the OH adlayer on the Si-terminated (10-11) surface of hexagonal MoSi2 (supercell area of 1.07 nm²) was studied in rev-vdW-DF2 (remark: the surface itself rearranges), where its work function at a coverage of 13.1 per nm² equals 4.29 eV, its mean Bader charge per adsorbate at 13.1 per nm² equals -0.80 e, its work function at a coverage of 15.0 per nm² equals 3.96 eV and its mean Bader charge per adsorbate at 15.0 per nm² equals -0.81 e.